tetragonal B₂NP [P4̄m2, No. 115], +4.5% [001] uniaxial strain
functional: DFT-PBEsol
isotropic aggregate VS: 8.057 km/s
ΘD (elastic): 1271 K

CsCl-type AgLu
functional: DFT-r2SCAN
ρ(300 K): 14 micro-ohm cm

L12 Pd3Au [Pm-3m]
functional: PET-OMAD-S (machine-learned potential)
bulk modulus K: 173 GPa

InBN2 [P-4m2], -3% biaxial strain in the (001) plane
functional: PBE+D3
calculated smallest valence-to-conduction band gap at the same k-point: 0.626 eV